Calculations on H2 adsorbed on non-crystalline SiO2 with 4.1 OH nm⁻², on which O-H* + WF6 → O-WF5* + HF has taken place (1.45 nm² cell) with transition-state theory on ωB97M-V//r²SCAN+rVV10 (remark: not checked against measurements; one patch of a glass that a learned potential made; the reference surface relaxed to a lower form; the slab has a lower form) yield a log10 of the rate constant of molecular desorption in s⁻¹ (150 °C) of 12.9, a log10 of the rate constant of molecular desorption in s⁻¹ (250 °C) of 12.8, a log10 of the rate constant of molecular desorption in s⁻¹ (350 °C) of 12.8 and a log10 of the rate constant of molecular desorption in s⁻¹ (450 °C) of 12.7. Calculations on the etch step (*Si)2(*SiF)CF → the surface without it + CF2(g) (CF2 leaving, with its neighbour's F; C in place of the reacting Si atom) on F/Si(100)-(2×1) with F-Si-Si-F dimers (1.18 nm² cell) with rev-vdW-DF2//r²SCAN+rVV10 (remark: r2SCAN+rVV10 missed its lab check on barriers; for the first to leave a perfect terrace; the products lie above the transition state; the saddle covers only part of the step) yield an activation barrier of 4.19 eV and an overall barrier (largest rise from any state to a later one, desorption included) of 5.97 eV. Calculations on MoO2Cl2 adsorbed on a full inhibitor layer of bis(dimethylamino)dimethylsilane (bound by SiMe2(NMe2)2 + H* → SiC4H12N* + C2H7N; 3.1 per nm²) on amorphous Ta2O5 surface with an OH density of 4.7 nm⁻² (1.27 nm² cell, gas at 10 Pa) with transition-state theory on HSE06-D3(BJ)//r²SCAN+rVV10 (remark: not checked against measurements; one patch of a glass that a learned potential made; the slab has a lower form; with estimated vibrations) yield a log10 of the equilibrium fractional coverage by the intact molecule, ignoring reactions (400 °C) of -7.2. Calculations on gaseous CH2CHNH2 (10 Pa in 100 Pa of N2) with unimolecular rate theory on r²SCAN-D4//PBE0-D3(BJ) (remark: the same calculation in ωB97M-V missed its lab check on main-group rates; faster routes may be missing) yield a log10 of an upper bound on the total one-step unimolecular decomposition rate in s⁻¹ (100 °C) of -32.9, a log10 of an upper bound on the total one-step unimolecular decomposition rate in s⁻¹ (200 °C) of -22.5, a log10 of an upper bound on the total one-step unimolecular decomposition rate in s⁻¹ (300 °C) of -15.7, a log10 of an upper bound on the total one-step unimolecular decomposition rate in s⁻¹ (400 °C) of -11.0 and a temperature at which an upper bound on the total one-step unimolecular decomposition rate reaches 0.01 s⁻¹ of 755 °C.